DFT results

Within LDA, polar orthorhombic (Pca21) HfO2 with Be on 3.12% of the cation sites and compensating vacancies on 1.56% of the O sites (0% biaxial strain relative to the polar phase's (001) plane, lowest-energy orientation for this phase, one Hf31BeO63 SQS cell) (remark: not checked against measurements) is found to have a smallest pseudocubic lattice constant of 4.990 Å, an intermediate pseudocubic lattice parameter of 4.992 Å and a longest edge of the pseudocubic cell of 5.182 Å.
Within r²SCAN on r²SCAN+rVV10 geometries, an N atom (bonded to 2 C and Hf, and to Al of the surface) of intact adsorbed Hf(NMe2)4 on AlN(10-10), with one F on each top Al and one H on each top N (coverage 1.08 per nm²) is found to have a net Bader charge of the nitrogen atom in the ground state of -1.36 e, a final-state partial charge on N from Bader analysis, including the charge of the core hole of -1.25 e and an increase in the adsorbate's Bader electron population with the core hole (an overestimate of the charge transfer) of 0.14.